Computed values

| formula | space group | system | functional | remark | result |
|---|---|---|---|---|---|
| the reaction C6H6* → cyclo[CCHCHCHCHCH]* + H* on Si-terminated C54-TiSi2(111) precovered with 18.4 Si per nm² | - | 1.36 nm² cell | harmonic transition-state theory on rev-vdW-DF2 | this method missed its lab check on clean surfaces' barriers; the surface itself rearranges; the layer rearranges into a lower form than its reference; the layer is metastable; only an estimate, as no saddle converged | common logarithm of the reaction probability per molecule striking the surface from the gas at 300 °C -1.4 |
| Pb on S's site in free-standing monolayer 2H-WS2 | - | - | r2SCAN+rVV10 | such values missed their lab check | (1+/2+) defect level above the top of the valence band -0.68 eV; (1+/2+) defect level below the bottom of the conduction band 2.65 eV; charge-state transition energy E(+2/+1) on the absolute vacuum scale -6.63 eV; (0/1+) defect level above the top of the valence band 0.31 eV; donor ionization energy (0/1+) 1.67 eV; charge-state transition energy E(+1/0) on the absolute vacuum scale -5.65 eV |
| the gas-phase dissociation WO2I2 → WOI2 + O | - | - | ωB97M-V//ωB97X-D3(BJ) | not checked against measurements | BDE at 0 K 6.75 eV |
| amorphous InGaZnO4 with a low mass density of 4.75 g cm⁻³ | - | Zn atom (bonded to 4 O at 1.85 to 2.18 Å), pristine, quenched model 3 | LAK on r2SCAN geometries | such values missed their lab check; a learned potential made the glass | nuclear quadrupole coupling constant C_Q of ⁶⁷Zn -35.2 MHz |
| Re(0001) with 1.0×10¹⁴ F/cm² on its terrace | - | etch step *ReF5 + *F → ReF6(g) (the Re is an adatom, and takes F from the terrace), 1.05 nm² surface cell | transition-state theory on RPBE//r2SCAN+rVV10 | not checked against measurements; a higher saddle may lie on the way; the products lie above the transition state | log10 of the rate coefficient for barrier crossing in s⁻¹ at 25 °C -6.6; log10 of the rate coefficient for barrier crossing in s⁻¹ at 250 °C 1.4; log10 of the rate coefficient for barrier crossing in s⁻¹ at 600 °C 5.6 |
| MoNCl3(ad) → MoNCl2(ad) + Cl(ad) on β-Mo2N(001) (Mo/N-terminated) | - | - | rev-vdW-DF2 | this method missed its lab check | forward barrier Ea,fwd, referenced to the adsorbed reactant 0.19 eV |
| Ge–H bond-breaking reaction between HCl and the GeH(GeH3)2–H cluster model of Ge in water | - | with 3 extra waters treated explicitly, 1 mol L⁻¹ preassembled etchant, direct pathway involving no adduct | ωB97M-V/SMD//B3LYP-D4 | this method missed its lab check; ωB97M-V's barriers for Ge and SiGe are far above those from measured etch rates | gas-phase electronic contribution to the activation free energy at 25 °C 40.1 kJ mol⁻¹; continuum solvation contribution to ΔG‡ at 25 °C 32.3 kJ mol⁻¹; ΔZPVE term in ΔG‡ (25 °C) -4.4 kJ mol⁻¹; ΔH_therm contribution to ΔG‡(25 °C) 4.8 kJ mol⁻¹; entropy correction (-TΔS) to the Gibbs activation energy at 25 °C 43.2 kJ mol⁻¹ |
| perovskite BaTiO3 with 5 Ti replaced by Zr in a supercell of 8 formula units | - | one stress-free SQS supercell, Pm symmetry, apc ≤ bpc ≤ cpc | LDA | the same calculation in r2SCAN+rVV10 missed its lab check; functionals give different space groups; the cell is polar, so this may be a frozen ferroelectric's response | soft phonon frequency for polarization along a 115 cm-1; soft TO mode frequency for E ∥ b 107 cm-1; polar soft-mode frequency ωSM along c 82 cm-1; soft-mode share of the a-axis lattice permittivity 0.44; Δε_soft/ε_ion along b 0.40; proportion of the ionic dielectric response along c arising from the soft phonon 0.11 |
| a-Si3N4 with an areal density of 4.3 per nm² for NH2 and 4.3 per nm² for NH | - | reaction N-H* + Ru(EtCp)(dmpd) → N-Ru(EtCp)* + Hdmpd (Ru(EtCp)(dmpd) = (2,4-dimethylpentadienyl)(ethylcyclopentadienyl)ruthenium) at a full inhibitor layer of acetylacetone (enol) (bound by Hacac + NH2* → C5H7O2* + NH3; 3.4 per nm²), less one molecule per cell,, 1.16 nm² slab cell, gas phase at 10 Pa | transition-state theory on HSE06-D3(BJ)//r2SCAN+rVV10 | not checked against measurements; a higher saddle may lie on the way; crowded by its periodic images; from a constrained structure, not a true saddle; its edge-sharing tetrahedra may be unusually reactive; one patch of a glass that a learned potential made; the constraint may raise the top; the slab has a lower form; with estimated vibrations | Arrhenius activation energy of the surface reaction starting from the adsorbed state at 250 °C 3.19 eV; log10 k_fwd (k_fwd in s⁻¹, adsorbed reactant) at 250 °C -16.5 |
| single gas-phase pair of neutral Mn and Rh atoms | - | stationary Mn atom bombarded by Rh at the stated lab energy, classical treatment, repulsive wall only, lowest state found | scalar-relativistic r2SCAN | not checked against measurements | nuclear stopping cross section per target atom at a projectile energy of 287 eV 480 eV Å²; nuclear stopping cross section per target atom at a projectile energy of 862 eV 932 eV Å²; nuclear stopping cross section per target atom at a projectile energy of 2873 eV 1780 eV Å²; nuclear stopping cross section per target atom at a projectile energy of 8619 eV 2840 eV Å² |
| amorphous Al2O3 between W(110) electrodes with 6.2 more O per nm² | - | O atom (bonded to 1 Al at 1.81 Å and 3 W at 2.03 to 2.15 Å; 3.0 Å from the defect's centre; 1.1 Å outside the electrode's outer plane) at Cl on O's site (1.8 Å into the amorphous Al2O3 from the electrode's outer plane) in a stack | LAK ΔSCF on r2SCAN geometries | atoms' shifts narrowly missed their lab check; one small model of the interface; the stack has a lower, rebuilt form; includes a wider rearrangement of the stack; atoms move off their sites; the oxide's binding energies are probably too high | O 1s binding energy relative to the Fermi level, calibrated to one measured line 531.46 eV |
| interstitial F in a stack of monoclinic ZrO2(010) between TiN(001) electrodes with 5.5 more O per nm² | - | 10.8 Å from the electrode's outer plane at interface 1, in the monoclinic ZrO2, 9.2×10¹³ per cm² | HSE06 | one site in one model | charge state of the defect when the electrode sets the Fermi level -1 e; Bader charge transfer from defect to electrode, in electrons gained by the electrode -0.37; shortest bond distance from the F atom, to a neighboring Zr 2.17 angstrom; Bader effective charge of the F atom (negative = electrons gained) -0.81 e |
| Hacac* → acac* + H* on the Cu(111) surface | - | Hacac: acetylacetone (enol), acac: acetylacetonate | optB88-vdW//rev-vdW-DF2 | not checked against measurements | reaction energy for separately adsorbed reactants and products 0.10 eV |
| bare Cu(111) vs. hydroxylated m-ZrO2(-111), σ(μ-OH) = 4.5 nm⁻² | - | initial uptake of HfCl4 after the inhibitor trimethoxy(propyl)silane (100 Pa; a layer with a one-molecule gap in each cell wherever it stays), precursor partial pressure 10 Pa | transition-state theory on optB88-vdW//r2SCAN+rVV10 (no better than guessing on published processes) | r2SCAN+rVV10 missed its lab check on sticking probabilities; first steps on ideal surfaces, not a film's selectivity; the limits are for a further step that takes 1 s or no time; this approach missed its lab check on selectivity; uptake on ZrO2 is rough | lower bound on log10(r_uptake on Cu(111) / r_uptake on ZrO2) at 150 °C -8.1; lower bound on log10(r_uptake on Cu(111) / r_uptake on ZrO2) at 250 °C -9.6; lower bound on log10(r_uptake on Cu(111) / r_uptake on ZrO2) at 350 °C -10.6; maximum log10 ratio of uptake rates, Cu(111) over ZrO2, at 150 °C (upper bound) 0.0; maximum log10 ratio of uptake rates, Cu(111) over ZrO2, at 250 °C (upper bound) 0.0; maximum log10 ratio of uptake rates, Cu(111) over ZrO2, at 350 °C (upper bound) 0.0 |
| ZB GaAs | - | B_Ga-H_i pair, lowest-energy configuration for each charge state | DD-r2SCAN | - | lowest principal value of the elastic dipole tensor for q = +1, EF = E_VBM (positive = expansive) -5.6 eV; median eigenvalue of Pij for q = +1 and EF = Ev (positive = lattice expansion) -5.5 eV; maximum principal elastic dipole, charge +1, EF − E_VBM = 0 (positive for expansion) -0.6 eV |
| one Na atom on free-standing pristine monolayer 1H-MoS2, at 6% biaxial tension | - | at the transition state for passing through | r2SCAN+rVV10 | - | d⊥ from the sheet mid-plane 0.00 angstrom; Bader charge on the Na atom 0.81 e; site-projected moment of Na (Hirshfeld scheme) 0.00 μ_B; net magnetic moment (spin) 1 μ_B; minimum Na–S separation 2.48 angstrom; minimum Na–Mo separation 2.50 angstrom |
| α-quartz SiO2 | P3221 | B_Si-H_i pair, charge 0, C1 symmetry, local vibrational mode: the 7th highest of 7, in a phonon gap | r2SCAN | its lab check passed, but had no case like this; may lie within the host's longitudinal optical band | Δω_harm (¹¹B→¹⁰B at defect B) 6.6 cm-1 |
| N solute at an asymmetric Σ75 (3 -4 0)/(2 -11 10) boundary (θ = 52.2°) in BCC Mo | - | most stable arrangement found, 5.37 solute atoms per nm² | LAK + Landauer transport | the same calculation in r2SCAN missed its lab check on pure metals' clean boundaries | excess specific resistance relative to the clean boundary 0.243 fΩ m²; AR 1.24 fΩ m²; average electron reflection coefficient, incident from the (3 -4 0) grain 58.9 %; average electron reflection coefficient, incident from the (2 -11 10) grain 58.2 %; specific Landauer conductance (per unit area) 0.4713 ×10¹⁵ S/m² |
| tetragonal La:ZrO2 (space group P42/nmc) with 6.25% La on the cation sublattice, 1.56% compensating vacancies on the O sublattice and sequential dopant filling of adjacent cation layers perpendicular to the polar phase's c axis | - | supercell of Zr30La2O63, σij = 0 for all components | LDA | the same calculation in r2SCAN+rVV10 missed its lab check | energy above the polar orthorhombic phase (Pca2_1) -21.6 meV per formula unit |
| dissociation of adsorbed PF into adsorbed F and P on Al/Ni-terminated NiAl(110) | - | - | optB88-vdW//rev-vdW-DF2 | not checked against measurements | reaction energy for separately adsorbed reactants and products -0.79 eV |
| the asymmetric 61° grain boundary (-7 -1 2)/(-5 3 2) in MnP-type RhSi | - | - | LAK + Landauer transport | the same calculation in r2SCAN missed its lab check on pure metals' clean boundaries; a lower structure may exist; sensitive to the cell, as the crystal has few channels | AR 10.9 fΩ m²; average electron reflection coefficient, incident from the (-7 -1 2) grain 62.2 %; average electron reflection coefficient, incident from the (-5 3 2) grain 75.7 %; specific Landauer conductance (per unit area) 0.06308 ×10¹⁵ S/m² |
| D0a NbNi3 | - | r²SCAN geometry, a < c < b setting | r2SCAN + SOC + Boltzmann transport with a constant relaxation time | the same calculation in r2SCAN missed its lab check on Hall coefficients for a constant mean free path; a component's sign depends on the scattering that is assumed; so anisotropic that a polycrystal's value can lie far from the mean | low-field ordinary Hall constant at 295 K for a field applied along the a direction (positive if hole-like) 8.13 ×10⁻¹⁰ m³/C; initial slope dρ_H/dB of the ordinary Hall resistivity for B ∥ b at 295 K (negative if electron-like) 5.20 ×10⁻¹⁰ m³/C; low-field ordinary Hall coefficient RH at 295 K for B ∥ c 3.07 ×10⁻¹⁰ m³/C; direction-averaged ordinary low-field Hall coefficient RH at 295 K (negative for electrons) 5.47 ×10⁻¹⁰ m³/C |
| amorphous SiOCN containing 11 atomic percent hydrogen (modeled as Si40O40N18C10H14) | - | reaction Si-C + H2O → Si-OH + H-C of one molecule with one Si-C bond, one bond selected for low ETS, r = 1.98 Å, θ(Si–C–X) = 101°/102°/140°, nearest neighbors of attacked Si: 3 O and 1 C, of leaving C: 2 H and 2 Si | rev-vdW-DF2 on r2SCAN+rVV10 geometries | not checked against measurements; the glass is a bond-switching model | E(pre-reaction complex) − E(empty glass) − E(free molecule) 0.26 eV |
| SiH(NMe2)3 adsorbed on bare CoSi2(111), ending in a Si-Co-Si trilayer | - | not dissociated, surface concentration 0.91E14 cm-2 | rev-vdW-DF2 | not checked against measurements; at best metastable, as a reacted form is lower in r2SCAN+rVV10 | energy of adsorption, negative when adsorption is favorable -1.15 eV |